First-principles data

MACE-MPA-0 (machine-learned potential) gives SrLaGaO4 (strontium lanthanum gallate) in I4mm, No. 107 an enthalpy of formation of -2.87 eV/atom. r2SCAN+rVV10 predicts that Ag2 Nb1 O6 Ta1 in C2, No. 5 has a calculated minimum direct energy gap of 1.904 eV. LDA gives Pd1 Pt1 Si2 in P21/m, No. 11 a V/N of 14.6 Å³ per atom. PBE gives Hg1 Se1 Te1 Zn1 in P3m1, No. 156 (keeping the CdZnSeTe lattice) a mean nearest-neighbour (NN) spacing of 2.576 Å and an average Hg-site bond length (4 nearest neighbors) of 2.734 Å. PBE gives C3 Cr2 N3 Zr4 in P4mm, No. 99 (FM ordering) a lattice parameter a of 3.223 Å, a lattice constant c of 13.43 Å, a density of 6.507 g/cm3 and a mean nearest-neighbour (NN) spacing of 2.129 Å. PBE+U+D3(BJ)-ATM gives BaSc2SnO6 in R32 an electron effective mass of 0.41 m_e. PBE gives Y3Si2F in P-4m2 (remark: doubtful: it includes the strain energy of another functional's geometry) an enthalpy of formation of -1.13 eV/atom. HSE06 predicts that Ti3GeO8 in Cmmm (+2.4% biaxial strain in the (010) plane) has a calculated minimum direct energy gap of 2.876 eV.